Computed values

Ti2ZnSi [P4/mmm] by DFT-HSE06 -> heat of formation -0.4 eV/atom